{"formula": "pristine Ru(0001)", "case": "surface Ru atom (bonded to 9 Ru, and to Ru of the adsorbate; level with the adsorbate-free surface's top heavy atom) beside intact adsorbed RuO4, surface coverage 0.99 nm⁻²", "xc": "PBEsol ΔSCF on r²SCAN+rVV10 geometries", "remark": "its lab check passed, but had no case like this; partly dissociated, with a bond stretched by over 18%; at best metastable, as a reacted form is lower", "Ru 3d5/2 core-level binding energy relative to E_F (calibrated against one experimental peak) [eV]": 279.67, "Ru 3d5/2 BE shift from the substrate signal [eV]": -0.33}
{"formula": "clean RuAl(110) surface", "case": "surface Ru atom (bonded to 6 Al and 4 Ru, and to C of the adsorbate; 0.1 Å above the adsorbate-free surface's top heavy atom) beside intact adsorbed CO, surface coverage 1.00 nm⁻²", "xc": "r²SCAN ΔSCF on r²SCAN+rVV10 geometries", "remark": "its lab check passed, but had no case like this; its calibration, in a metal, may not carry over", "Ru 3d5/2 core-level binding energy relative to E_F (calibrated against one experimental peak) [eV]": 279.25}